Simulation summary

According to r²SCAN+U, FeZrI4Br2 [C2/m] has a maximum local moment m_max of 3.58 μ_B, a saturation magnetization of 0.00 T and a magnetic energy difference ΔE = E_other − EFM (lowest-energy other order) of -3 meV per magnetic atom.
According to r²SCAN+U, Sr2MnGeO6 [Fm-3m] has a maximum local moment m_max of 2.57 μ_B, a saturation magnetization of 0.00 T and a magnetic energy difference ΔE = E_other − EFM (lowest-energy other order) of -14 meV per magnetic atom.